crystal	space group	method	net magnetization [μB per atom]
Na1 Sb1 Se2	P3112	r2SCAN+rVV10	0.00
Cd2 Hg1 Sb4 Zn1	I212121	HSE06	0.00